First-principles data

When N on Si's site next to a vacancy of Si in diamond cubic Si (Fd-3m) (charge 0, spin 1/2, about Cs symmetry, nucleus: Si with 3 Si at 2.33 to 2.34 Å, with the most spin) is calculated with r2SCAN on HSE06 geometries, the Voronoi atomic spin population ρ is 0.527 electrons.